Calculations on Ag2Eu2Ge3 (No. 63) with PBE+U yield a largest spin moment on one atom of 6.730 μB. With PBE, we obtain for Fe2Lu5B2C5 (No. 65) a largest spin moment on one atom of 0.990 μB. Calculations on Ni6Mn8P7 (No. 174) with PBE yield a largest spin moment on one atom of 3.670 μB. With PBEsol, we obtain for SnFeBa2O6 (No. 123) (under uniaxial strain of -2.25% in the [001] direction, other dimensions fixed) a largest spin moment on one atom of 2.855 μB, an energy relative to the unstrained cell of 6.437 meV/atom and a uniaxial stress, positive in tension of -6.957 GPa.